Simulation summary

Crystal, Method, Well depth of the reactant complex [kJ mol⁻¹], Insertion barrier height [kJ mol⁻¹], ΔrE [kJ mol⁻¹]
the insertion of Al(OH) into H3Si-OH, "OrbMol (a learned potential, on PBE0 structures)", 28.47, 56.39, -113.70